Computed values

Hf2NbCN2 [I4mm, no. 107]; MS2 (remark: doubtful: it includes the strain energy of another functional's geometry); E_f -1.33 eV atom⁻¹